r2SCAN predicts that NeV2S4 (space group C2/m) has a volumetric mass density of 2.55 g/cc, an energy relative to competing phases of 42 meV per atom and an atomization energy per atom of 3.89 eV atom⁻¹. PBE gives monoclinic Gd3MnI3 (space group P21/m) a volumetric mass density of 6.36 g/cc, an energy relative to competing phases of 10 meV per atom, an atomization energy per atom of 3.56 eV atom⁻¹ and a N(E_F) of 0.82 per eV per atom. r2SCAN gives monoclinic KTl5S3 (space group Cm) a volumetric mass density of 6.87 g/cc, an energy relative to competing phases of 2 meV per atom and an atomization energy per atom of 2.82 eV atom⁻¹. r2SCAN predicts that tetragonal Zr2Cu has a volumetric mass density of 7.05 g/cc, an energy relative to competing phases of -25 meV per atom, an atomization energy per atom of 5.22 eV atom⁻¹ and a N(E_F) of 0.53 per eV per atom. r2SCAN+rVV10 predicts that monoclinic ZrIBr (space group P21/m) has a volumetric mass density of 5.72 g/cc and an atomization energy per atom of 4.22 eV atom⁻¹. r2SCAN gives trigonal zinc tungsten oxide (space group P3121) a volumetric mass density of 4.78 g/cc, an energy relative to competing phases of 78 meV per atom and an atomization energy per atom of 5.53 eV atom⁻¹. When ZnWO4 (wolframite, P2/c) is measured, the density is 7.872 g/cm³ (298 K, X-ray diffraction). r2SCAN+U predicts that MnFeF6 (space group C2/m) has a volumetric mass density of 2.68 g/cc. r2SCAN gives tetragonal CsCuH4 (space group P4/mmm) a volumetric mass density of 2.94 g/cc, an energy relative to competing phases of 160 meV per atom and an atomization energy per atom of 2.27 eV atom⁻¹. r2SCAN predicts that LuCuSbF (space group P4/nmm) has a volumetric mass density of 9.12 g/cc, an energy relative to competing phases of 169 meV per atom and an atomization energy per atom of 4.61 eV atom⁻¹. r2SCAN gives cubic cobaltous sulfide (space group F-43m) a volumetric mass density of 4.26 g/cc, an energy relative to competing phases of -37 meV per atom and an atomization energy per atom of 4.35 eV atom⁻¹. Experimentally, CoS (P63/mmc) has a density of 5.95 g/cm³ and a cohesive energy of 4.1 eV per atom. r2SCAN predicts that tetragonal titanium(IV) fluoride (space group I4122) has a volumetric mass density of 1.90 g/cc, an energy relative to competing phases of 113 meV per atom and an atomization energy per atom of 5.15 eV atom⁻¹. When TiF4 (Pnma) is measured, the density is 2.79 g/cm³ and the cohesive energy is 5.06 eV per atom (heats of formation). PBEsol predicts that monoclinic AcBC2N2 (space group C2/c) has a volumetric mass density of 5.55 g/cc. r2SCAN+D4 predicts that orthorhombic SiAsH5 (space group Cmc21) has a volumetric mass density of 1.72 g/cc and an energy relative to competing phases of 73 meV per atom. r2SCAN predicts that La2Ni11Al6 (space group R-3m) has a volumetric mass density of 6.82 g/cc, an energy relative to competing phases of 83 meV per atom, an atomization energy per atom of 4.69 eV atom⁻¹ and a N(E_F) of 0.48 per eV per atom. r2SCAN gives AgCrSe2 (space group R3m) a volumetric mass density of 6.23 g/cc, an energy relative to competing phases of -9 meV per atom and an atomization energy per atom of 3.43 eV atom⁻¹. r2SCAN+rVV10 gives cubic K3TaTe4 (space group I-43m) a volumetric mass density of 4.44 g/cc, an energy relative to competing phases of 19 meV per atom and an atomization energy per atom of 3.56 eV atom⁻¹. LDA predicts that monoclinic Bi2I3Cl3 (space group C2/c) has a volumetric mass density of 5.29 g/cc. r2SCAN+U gives spinel MnRh2O4 a volumetric mass density of 6.70 g/cc and an energy relative to competing phases of -18 meV per atom. r2SCAN predicts that Ca4Ta2O9 (space group P-3c1) has a volumetric mass density of 5.48 g/cc, an energy relative to competing phases of 16 meV per atom and an atomization energy per atom of 6.65 eV atom⁻¹. r2SCAN gives triclinic Mn10Fe10B19 (space group P1) a volumetric mass density of 6.64 g/cc, an energy relative to competing phases of 34 meV per atom and a N(E_F) of 0.41 per eV per atom. r2SCAN gives tetragonal Th3MnSb4N2 (space group P4mm) a volumetric mass density of 8.53 g/cc, an energy relative to competing phases of 65 meV per atom, an atomization energy per atom of 5.24 eV atom⁻¹ and a N(E_F) of 0.21 per eV per atom. PBE gives hexagonal Ru2Os3IrZn2 (space group P-6m2) (spin-paired calculation) a volumetric mass density of 16.10 g/cc, an atomization energy per atom of 6.08 eV atom⁻¹ and a N(E_F) of 0.63 per eV per atom. PBEsol gives LiAgCu2Se2 (space group P4/nmm) a volumetric mass density of 6.83 g/cc and a N(E_F) of 0.05 per eV per atom. r2SCAN predicts that CrAl (space group Cmmm) (no spin) has a volumetric mass density of 5.14 g/cc, an atomization energy per atom of 3.44 eV atom⁻¹ and a N(E_F) of 0.66 per eV per atom. r2SCAN+rVV10 gives tetragonal PaSnSb (space group P4/nmm) a volumetric mass density of 9.75 g/cc, an energy relative to competing phases of -30 meV per atom, an atomization energy per atom of 4.92 eV atom⁻¹ and a N(E_F) of 0.65 per eV per atom. r2SCAN gives cubic Ba2TiReO6 (space group Fm-3m) a volumetric mass density of 7.75 g/cc, an energy relative to competing phases of 2 meV per atom and an atomization energy per atom of 6.21 eV atom⁻¹. r2SCAN+rVV10 predicts that T′-phase lanthanum copper oxide has a volumetric mass density of 6.77 g/cc, an energy relative to competing phases of -10 meV per atom and an atomization energy per atom of 6.35 eV atom⁻¹. Experiment gives La2CuO4 (Cmce) a density of 7.03 g/cm³ (single crystal, annealed in N2). r2SCAN predicts that triclinic CuNi2O4 (space group P-1) has a volumetric mass density of 5.77 g/cc, an atomization energy per atom of 4.47 eV atom⁻¹ and a N(E_F) of 0.139 per eV per atom. r2SCAN+rVV10 gives Mg2GeO4 (space group Fd-3m) a volumetric mass density of 4.42 g/cc and an atomization energy per atom of 5.35 eV atom⁻¹. Measurements on it find a density of 4.389 g/cm³ (spinel, single crystal, 298 K). r2SCAN+U predicts that BiFeO3 (space group P4mm) has a volumetric mass density of 7.83 g/cc and an energy relative to competing phases of 19 meV per atom. In the lab, BiFeO3 (R3c) shows a density of 8.37 g/cm³. r2SCAN gives monoclinic La2ZrS5 (space group C2/c) a volumetric mass density of 4.58 g/cc, an energy relative to competing phases of 53 meV per atom and an atomization energy per atom of 5.78 eV atom⁻¹. Measurements on La2ZrS5 (Pnma) find a density of 5.05 g/cm³. PBE gives OsSe2 (space group Pa-3) a volumetric mass density of 10.66 g/cc, an energy relative to competing phases of -169 meV per atom, an atomization energy per atom of 4.72 eV atom⁻¹ and a N(E_F) of 0.05 per eV per atom. Experimentally, it has a cohesive energy of 4.42 eV per atom (heats of formation).